Calculated properties

- the reaction RuH(PF2)(PF3)* → RuH(PF3)* + PF2* on Ru(0001): rev-vdW-DF2 (remark: this method puts whole depositions too far uphill; a bond is so stretched that an adsorbate may be little more than its pieces; a ligand is bound by another atom than usual) ΔrE for separately adsorbed species -0.09 eV
- reaction Mo(CH2CHCH2)(Cp)* → Mo(CH2CHCH2)* + (Cp)* on Mo(111): RPBE//rev-vdW-DF2 (remark: this method puts whole depositions too far uphill) ΔrE for separately adsorbed species -0.64 eV